Computed values

* YFe4Si2(100) slab (P4_2/mnm, no. 136), thickness t = 3.5 Å: HISS (remark: doubtful: it includes the strain energy of another functional's geometry) surface formation energy 1.85 J/m^2
* TiVGe (I4/mmm, no. 139): r²SCAN-L density of states N(E) averaged over approximately E_F ± 0.4 eV 0.649 states/eV per atom
* BaSr2Ca4(11-20) slab (P3m1, no. 156), thickness t = 4.0 Å: DFT (r2SCAN) (remark: doubtful) density of states N(E) averaged over approximately E_F ± 0.2 eV 1.548 states/eV per atom
* AgSb3(11-20) slab (R-3m, no. 166), thickness t = 12.6 Å: DFT (r2SCAN) (remark: doubtful: the cell's symmetry or starting geometry may have kept it from a lower structure) surface formation energy 0.46 J/m^2